Computed values

Compound; System; Functional; Remark; Result
gaseous Mo(O)Et⁺; singlet, rearranged, cation of: ethyloxomolybdenum; ωB97M-V//ωB97X-D3(BJ); a ground state's spin is unsure; singlet–triplet electronic energy gap (E_T − E_S) 0.09 eV
rock salt magnesium monoxide; Li incorporated on the Mg sublattice; DD-RSH-CAM; "a lower state may be missing; a further charge may be stable; this method missed its lab check"; lowest value of q among the stable charge states -1 e
an adlayer of CH3 on Si-terminated NiSi2(111); 1.15 nm² cell; RPBE//rev-vdW-DF2; "not checked against measurements; may be far too high, as forms that rebuild the surface were set aside"; average binding energy per adsorbate at 10.4 per nm², with negative meaning bound -1.35 eV
Al(CH3CH(CH2)CH3)I2 adsorbed on Al-terminated θ-CuAl2(001); -; rev-vdW-DF2; -; "shortest bond from adsorbate Al to surface Al 2.58 Å; nearest-neighbour I_ads–Al_surf distance 2.80 Å; d_Al–C of the adsorbed species 1.99 Å; maximum C-C bond length within the adsorbate 1.54 Å; longest intra-adsorbate Al-I bond length 2.77 Å"
gas-phase dissociation S(OH)(OiPr) → S(OiPr) + OH; -; CCSD(T)//ωB97X-D3(BJ); not checked against measurements; BDE(0 K) 3.08 eV
cyclo[CHCHCHCHCHCHCHCH]* on Cu(111); -; optB88-vdW//rev-vdW-DF2; the same calculation in rev-vdW-DF2 missed its lab check; "ΔE_ads (negative for stable adsorption) -1.72 eV; formation energy relative to CH4(g) and H2(g) 8.72 eV"
Langmuir–Hinshelwood step Al(CH3)2* + Ti(N(CH3)2)2Cl2* → Al(CH3)2Cl* + Ti(N(CH3)2)2Cl* on the Al-terminated Al3Ti(110) facet; -; optB88-vdW//rev-vdW-DF2; "the same calculation in rev-vdW-DF2 missed its lab check; further bonds break past the saddle"; E_TS − E_IS, with the reactants adsorbed separately as the initial state 0.62 eV
gas-phase dissociation GeMe2Cl2 → GeMe2Cl + Cl; -; B2GP-PLYP-D3(BJ)//ωB97X-D3(BJ); not checked against measurements; BDE(0 K) 4.26 eV
parallel two-layer InSe with the top layer sliding from BccB to CaaC over an AbbA bottom layer; under +1% biaxial strain, stacking listed bottom to top, anions in uppercase; optB86b-vdW; "the same calculation in r2SCAN+rVV10 missed its lab check; sensitive to the choice of valence shells"; width of a shear domain wall in the Frenkel–Kontorova model 3.25 nm
2×1-reconstructed Ge(100) with both atoms of each dimer terminated by one H apiece; reaction SiH4 → SiH3* + H*, 1.28 nm² supercell; optB88-vdW//r2SCAN+rVV10; not checked against measurements; energy of the adsorbed products relative to the separated reactants -0.16 eV
gas-phase dissociative ionization e⁻ + IrMeF3 → IrMeF2 + F⁺ + 2 e⁻; -; B2GP-PLYP-D3(BJ)//ωB97X-D3(BJ); "not checked against measurements; a ground state's spin is unsure"; thermochemical onset at 0 K 20.01 eV
thermal ALD recipe for ruthenium on Ru(0001) with 1,1'-dimethylruthenocene dosed before HCHO; doses: 10 Pa for 2 s then 100 Pa for 10 s, with 5 s purges; a mean-field microkinetic model on rev-vdW-DF2 (worse than guessing on published processes); "this model missed its lab check; the model has no sink for the precursor's carbon, so any that stays limits growth; no growth of Ru, with solid C favoured; that may be false, as this functional puts deposition too far uphill"; "net Ru atom uptake per ALD cycle at 100 °C 0.00 atoms/nm²; net Ru atom uptake per ALD cycle at 200 °C 0.00 atoms/nm²; net Ru atom uptake per ALD cycle at 300 °C 0.00 atoms/nm²; net Ru atom uptake per ALD cycle at 400 °C 0.00 atoms/nm²"
amorphous Si28B6P4O75 (BPSG, 3 B : 2 P : 14 Si); one N2 molecule, site of lowest insertion energy in one supercell, nearest atom of the unperturbed glass 3.13 Å from its center, tightest contact N–O 2.96 Å, thermal motion neglected; r2SCAN+rVV10; the glass is a bond-switching model; "harmonic vibrational frequency of the guest's highest mode with the glass atoms frozen 2490 1/cm; 2nd highest harmonic normal-mode frequency of the gas species with the glass network fixed 140 1/cm; rigid-host harmonic frequency ω of guest mode 3 (in descending order of frequency) 120 1/cm; 4th highest harmonic frequency of the guest (host atoms fixed) 80 1/cm; 5th highest harmonic frequency of the guest (host atoms fixed) 40 1/cm; 6th highest harmonic frequency of the guest (host atoms fixed) 40 1/cm"
InGaZnO4 with an amorphous structure; "Ga atom (bonded to 5 O; 3.85 Å from the defect) at interstitial H (charge -1; as H on metal; nearest metals Zn at 1.7 Å, Ga at 1.9 Å, In at 3.0 Å, In at 3.3 Å and Zn at 3.4 Å)"; DFT (r2SCAN); "such values missed their lab check; a learned potential made the glass; usually not the lowest form at this charge"; "C_Q (e²qQ/h) of ⁷¹Ga 6.6 MHz; asymmetry η_Q of the quadrupole coupling tensor 0.77"
short-circuited ZrB2(0001)/Pca2_1-HfO2(001)/ZrB2(0001) heterostructure with each electrode terminated by its B plane; 8 cation planes thick, AlB2-type ZrB2 strained to fit the film, abrupt single-domain model, polarization counted from cubic fluorite, at the interface that the polarization points toward; r2SCAN+rVV10; "not checked against measurements; the film reconstructed here"; "areal number density of film O to electrode B contacts 6.4 per nm²; shortest O(film)–B(electrode) distance 1.54 Å; average O(film)–B(electrode) contact distance 1.57 Å; areal number density of film Hf to electrode B contacts 35.7 per nm²; shortest Hf(film)–B(electrode) distance 2.44 Å; average Hf(film)–B(electrode) contact distance 2.70 Å"
gas-phase DEA reaction CH2(SiCl3)2 + e⁻ → SiCl3CHSiCl3⁻ + H; parent molecule: bis(trichlorosilyl)methane; r2SCAN-D4//ωB97X-D3(BJ); not checked against measurements; thermochemical onset at 0 K 0.75 eV